Computed values

| Formula | Space group | Method | Result |
|---|---|---|---|
| Cd3MnSe4 | P-43m | HSE06 hybrid DFT | calculated band gap 1.85 eV |
| CsK3Au2H6 | P-3m1 | HSE06 hybrid DFT | calculated least direct gap 2.27 eV; calculated band gap with spin-orbit coupling 2.27 eV; calculated least direct gap with spin-orbit coupling 2.27 eV |
| Fe(CO3)(SO4) | P-1 | r2SCAN+U+rVV10 | quadrupole coupling size (S) 2.68 MHz; highest NQR line (S) 1.37 MHz |
| MnTa2S6 | C2/m | r2SCAN+rVV10 | bulk modulus 46 GPa |
| perovskite CsCaH3 | Pm-3m | r2SCAN meta-GGA | mean electron effective mass 0.49 m_e |
| Ba2Ag3AuZn4 | P-4m2 | r2SCAN meta-GGA | mean Bader basin volume (Ba) 26.8 Å³; mean Bader basin volume (Ag) 25.3 Å³; mean Bader basin volume (Au) 27.2 Å³; mean Bader basin volume (Zn) 18.6 Å³ |
| Sc2FePdC | P4/mmm | r2SCAN meta-GGA | mean Bader basin volume (Sc) 10.6 Å³; mean Bader basin volume (Fe) 14.7 Å³; mean Bader basin volume (Pd) 26.9 Å³; mean Bader basin volume (C) 13.1 Å³ |
| Mg4RhPd2Au | R-3m | r2SCAN meta-GGA | volume 15.8 Å³/atom |
| Y2AlGe2 | P4/mbm | r2SCAN meta-GGA | states at the Fermi level per eV per atom of its element (Y 4d) 0.46; states at the Fermi level per eV per atom of its element (Al 3p) 0.14; states at the Fermi level per eV per atom of its element (Ge 4s) 0.061; states at the Fermi level per eV per atom of its element (Ge 4p) 0.20 |
| Y4RhPt3 | Pmm2 | r2SCAN meta-GGA | states at the Fermi level per eV per atom of its element (Y 4d) 0.84; states at the Fermi level per eV per atom of its element (Rh 4d) 0.31; states at the Fermi level per eV per atom of its element (Pt 5d) 0.15 |
| MnFePt4Ga2 | P4/mmm | r2SCAN meta-GGA | sizes of spin moments (with spin-orbit coupling, Mn) 4.00 μB; sizes of spin moments (with spin-orbit coupling, Fe) 3.32 μB; sizes of spin moments (with spin-orbit coupling, Pt) 0.22 μB; net spin moment (with spin-orbit coupling) 8.13 μB per formula unit |
| Y2Ag2Te3Se | Cm | r2SCAN+rVV10 | mean electron effective mass 0.68 m_e |